DFT results

Formula & Case & Functional & Remark & Result \\
\hline
substitutional Mn at the Ir site of the Σ5 (310)[001] symmetric tilt grain boundary in CsCl-type IrAl & one solute atom per 0.85 nm² & GGA-PBEsol & not checked against measurements & solute segregation energy to the energetically preferred site from a substitutional site in bulk IrAl (negative if bound) 0.53 eV \\
S substituting for Ir at the metastable form of the coincidence interface of IrAl(110) with O-terminated α-quartz SiO2(0001) & substituting on the most compressed Ir site, one solute atom per 1.27 nm², matched at 10:6 surface cells, rotated by 0°, SiO2 strained by 1.4% and -0.6% & r²SCAN & not checked against measurements; an idealized interface, with no sites tried inside the SiO2; the partner has distorted; the clean interface may be only metastable; the host has moments that may be an artifact; the solute relaxes over 1 Å off that site & segregation energy E_seg (zero: solute substituting in bulk IrAl, negative: bound) -4.23 eV \\